DFT results

## KBSe$_{2}$ (C2/c), element: K
a learned potential, harmonic, on a structure that the potential relaxed and DFT didn't results
lowest zone-center optical phonon frequency (MLIP, imaginary shown as negative): 35 1/cm
ω$_{max}$(Γ) (MLIP, no LO-TO splitting): 691 1/cm
MLIP-predicted frequency of the softest cell-doubling mode (negative for an unstable mode): 19 1/cm
maximum phonon frequency (machine-learning potential): 692 1/cm
⟨ω$_{ph}$⟩ (ML potential): 250 1/cm
upper-to-lower edge frequency ratio of the lowest phonon band gap (machine-learning potential, 1 if no gap): 1.1

## Sr6CaH12Br2 (P-6)
DFT (r2SCAN) results
static dielectric constant κ: 12.0